First-principles data

With r²SCAN, we obtain for CuAsTe (Pnma, No. 62) a lowest antisite pair formation energy of 0.64 eV.
Calculations on a dilute solid solution of tellurium in zirconium carbide (Zr5C4) (R-3m, No. 166) with r²SCAN yield a solution energy of Te on the C site of 1.41 eV, an E_sol(Te_C) at the solubility limit of 3.35 eV and a ΔV per Te-for-C substitution of 18.3 Å^3.